With r2SCAN, we obtain for a (010)-oriented surface of GaIn<sub>3</sub>PSb<sub>3</sub> [Cm, monoclinic] (film 11.1 angstroms in thickness) an ionization potential (IP) of 4.90 eV.
Calculations on a neutral nitrogen antisite on the phosphorus site in Al<sub>5</sub>NP<sub>4</sub> [I-4, tetragonal] (30-atom supercell) with HSE06 yield a mean outward relaxation of the nearest neighbours around the defect of -0.337 Å and a maximum displacement of a host atom from its unrelaxed position of 0.355 Å.
With r2SCAN, we obtain for a neutral N vacancy in La2MnAuN [P4/mmm] (30-atom cell, from the pure elements) a formation energy of 3.44 eV.
With HSEsol, we obtain for a (110)-oriented surface of BInN<sub>2</sub> [I-42d, tetragonal] (film 4.8 angstroms in thickness) a theoretical lowest direct bandgap of 1.688 eV.
Calculations on CoFe<sub>2</sub>Mn<sub>2</sub> [R-3m, rhombohedral] with MEAM (force field) yield a mean atomic volume of 11.9 Å³/atom.
With r2SCAN, we obtain for a (100)-oriented surface of AgInTi [C2/m, monoclinic] (film 14.3 angstroms in thickness) a density of states N(E) averaged over approximately E<sub>F</sub> ± 0.2 eV of 0.589 states/eV per atom, a spin polarisation of the electronic states near the Fermi level of 10.82 % and a largest local magnetic moment (spin contribution) of 1.256 μ_B.
Calculations on a (10-10)-oriented surface of AgAl<sub>5</sub> [P-3m1, trigonal] (film 9.9 angstroms in thickness) with LDA (remark: doubtful: it includes the strain energy of another functional's geometry) yield an E<sub>surf</sub> of 1.07 J/m².
Calculations on Al<sub>6</sub>Co [Fmmm, orthorhombic] with r2SCAN yield a unit cell dimension a of 3.920 Å, a cell parameter along the b axis of 3.924 Å, a c of 26.54 Å, a theoretical density of 3.592 g cm⁻³, a ⟨d<sub>NN</sub>⟩ of 2.635 Å and an average bond length from Co to its 12 closest atoms of 2.558 Å.